Calculated properties

a-InGaZnO (In:Ga:Zn = 3:1:2), In atom (bonded to 5 O at 2.00 to 2.33 Å), defect-free quenched configuration #7
functional: r²SCAN with semicore states
remark: such values missed their lab check, which had only other elements; a learned potential made the glass
quadrupole coupling C_Q of ¹¹⁵In: -333 MHz